LaYAl2O6 (space group R32) by GGA-PBEsol (remark: doubtful: the cell and its end members may not have kept one structure) => energy of mixing from LaAlO3 and YAlO3 in the R-3c structure 15.29 meV/atom